Computed values

r2SCAN on HSE06 geometries predicts that Ca on Al's site next to Hf on Al's site in wurtzite AlN in P63mc (charge -1, spin 1/2, about C1 symmetry, nucleus: Al with 4 N at 1.87 to 1.90 Å, 5.33 Å from the atom with the most spin) has a ²⁷Al nuclear quadrupole coupling constant (NQCC) of 2.20 MHz and a spin density integrated over the atom's Voronoi cell of 0.009 electrons.
HSE06 hybrid DFT predicts that C on O's site next to Ga on Al's site in α-Al2O3 in R-3c (charge 0, spin 1, about C1 symmetry, nucleus: Al with 5 O at 1.83 to 2.06 Å and 1 C at 2.08 Å, 2.08 Å from the atom with the most spin) has a ²⁷Al nuclear quadrupole coupling constant (NQCC) of -4.36 MHz, an asymmetry parameter η of 0.84, a spin density integrated over the atom's Voronoi cell of 0.058 electrons, a l = 0 projected spin population in the atom's PAW sphere of 0.008 electrons, an integrated p spin density inside the atomic PAW sphere of 0.019 electrons and a d contribution to the site's PAW-sphere spin magnetisation of 0.013 electrons.